{"formula": "AuAl", "sg": "Pnma", "case": "Zn substituting for Al, 12.5% Zn", "xc": "GGA-PBEsol", "density of states within about 0.4 eV of the Fermi level [states/eV per atom]": 0.230}
{"formula": "InB5P3As3", "sg": "Cm", "case": "Te substituting for As (next to 3 B and 1 In), 1 in 9", "xc": "HSE", "density of states within about 0.4 eV of the Fermi level [states/eV per atom]": 0.138}